DFT results

r2SCAN gives chlorine incorporated in place of oxygen in a low-density amorphous InGaZnO4 network (mass density 5.24 g/cm³) (charge -1, as a chloride ion, with two electrons trapped near it, with Cl bonded to Zn at 2.49 Å, In at 2.70 Å) (remark: a learned potential made the glass; the ion has left its site, so it's more like an interstitial near a neutral vacancy; in a larger cell the conduction band may take its electrons) an ω_max of the defect (harmonic, host fixed) of 245 1/cm and a QTAIM charge of that Cl atom of -0.70 e.
HSE06 ΔSCF on r2SCAN+rVV10 geometries predicts that a C atom (in C2H3O2; bonded to 2 O and C) of reacted acetic acid (split into C2H3O2 (on Si) and H (on O)) on dried amorphous SiO2 surface with strained, exposed Si and a free OH density of 1.4 nm⁻² (adsorbed at a surface density of 0.69 × 10¹⁴ per cm²) (remark: not checked against measurements; one small patch, and a learned potential made the glass; the surface is metastable, as it has a lower form; other products may be lower; less sure, as electrons probably drifted into a level that the hole pulls down) has a ΔEB(C 1s) relative to C coordinated by 2 O and one C in AcOH gas of -0.02 eV.